Calculated properties

orthorhombic MoTaC2 (No. 44) | MS2 | DOS within ~0.4 eV of EF 0.521 states/eV per atom
monoclinic ReMo3S5Se3 (No. 6), P_Se defect (site 2 of 3), 1 in 6 | LDA (remark: doubtful) | DOS within ~0.4 eV of EF 0.186 states/eV per atom
Co2PBr (P-6m2), Fe substituting for Co, 25% Fe | PBEsol | DOS within ~0.4 eV of EF 0.748 states/eV per atom | spin polarization near EF -29.70 % | total magnetization of the cell 1.351 μB | maximum local spin moment 1.430 μB
tetragonal TiGeSb (No. 129), neutral Ge_i defect, 24-atom cell | PBEsol | DOS within ~0.4 eV of EF 0.375 states/eV per atom